Simulation summary

crystal	case	functional	remark	zinc-67 quadrupolar coupling C_Q [MHz]
amorphous InGaZnO4	Zn atom (bonded to 3 O and 1 H; to 4 O without the defect; 1.88 Å from the defect) at an O vacancy holding one H (charge +1; as H on metal; the missing O was bonded to 1 In, 2 Ga and 1 Zn; nearest metals Ga at 1.9 Å, Zn at 2.1 Å, In at 2.3 Å, Ga at 2.5 Å and Ga at 2.9 Å)	HSE06 on r2SCAN geometries	such values missed their lab check; a learned potential made the glass	31.0
amorphous Ga-Zn oxide (Ga:Zn = 1:2)	Zn atom (bonded to 4 O; 2.80 Å from the defect) at an O vacancy holding two H (charge 0; as two H on metals; the missing O was bonded to 1 Ga and 3 Zn; nearest metals Zn at 1.6 Å, Ga at 1.9 Å, Zn at 1.9 Å, Zn at 3.0 Å and Zn at 3.2 Å)	HSE06 on r2SCAN geometries	such values missed their lab check; a learned potential made the glass	-26.7